NiZnGa (space group No. 47), neutral Ni monovacancy, 36-atom supercell
functional: DFT-r2SCAN
mean outward shift of the defect site's first shell of neighbours: -0.042 Å
largest shift of a host atom: 0.070 Å

ScIrCoIn (space group F-43m), neutral Sc-on-In antisite, 32-atom cell
functional: DFT-r2SCAN
mean outward shift of the defect site's first shell of neighbours: -0.044 Å
largest shift of a host atom: 0.053 Å

ordered In0.375Ga0.625Te0.125Se0.875 (space group No. 156), neutral In monovacancy (site 3 of 3), 48-atom supercell
functional: r2SCAN+D3(BJ)
mean outward shift of the defect site's first shell of neighbours: -0.412 Å
largest shift of a host atom: 1.752 Å

LaYPd4Al2 (space group No. 187), neutral Pd monovacancy (10-fold site), 32-atom supercell
functional: DFT-r2SCAN
mean outward shift of the defect site's first shell of neighbours: -0.014 Å
largest shift of a host atom: 0.114 Å

ScNiF5 (space group No. 15), neutral Ni monovacancy, 28-atom supercell
functional: DFT-r2SCAN
remark: not the ground state
mean outward shift of the defect site's first shell of neighbours: 0.075 Å
largest shift of a host atom: 0.335 Å

La3Pt2NiZn3 (space group No. 189), neutral Pt monovacancy, 27-atom supercell
functional: DFT-r2SCAN
mean outward shift of the defect site's first shell of neighbours: 0.035 Å
largest shift of a host atom: 0.108 Å

InWO4F (space group C2/m), neutral W vacancy, 42-atom cell
functional: DFT-HSE06
mean outward shift of the defect site's first shell of neighbours: -0.324 Å
largest shift of a host atom: 0.838 Å

Sr2AgCu3Sb4 (space group No. 115), neutral Cu monovacancy (5-fold site), 30-atom supercell
functional: DFT-r2SCAN
mean outward shift of the defect site's first shell of neighbours: -0.047 Å
largest shift of a host atom: 0.156 Å